Calculated properties

LuCu6O8 in Pm-3 by r²SCAN+U => B0 161 GPa
Co4RhGa8 in P4/mmm by DFT (r2SCAN) => B0 130 GPa
Ni3Pt2O7 in P-1, triclinic by DFT (r2SCAN) => B0 140 GPa
Cu3GeSi2O9 in Pmma, orthorhombic by r²SCAN+U => B0 50 GPa
Co3RhIn4 in Im-3m, cubic by DFT (r2SCAN) => B0 119 GPa
SmScRu2Si2 in Pmn21, orthorhombic by DFT (r2SCAN) => B0 140 GPa
CaBiGaB2O7 in Cmm2, orthorhombic by DFT (r2SCAN) => B0 153 GPa
ScHfMnBe in F-43m, cubic by DFT (r2SCAN) => B0 79 GPa
Mn7Ga3Al2 in P4/mmm, tetragonal by DFT (r2SCAN) => B0 60 GPa
V12Cu3Ga4AlN4 in R3, rhombohedral by DFT (r2SCAN) => B0 221 GPa
ZrPtGe in Pnma, orthorhombic by r²SCAN+D4 => B0 186 GPa
La2CuAlO6 in P21/c, monoclinic by r²SCAN+U => B0 140 GPa